formula	space group	theory	magnetization M [μB/atom]
HfPt5Bi2	I4/mmm	DFT (r2SCAN)	0.0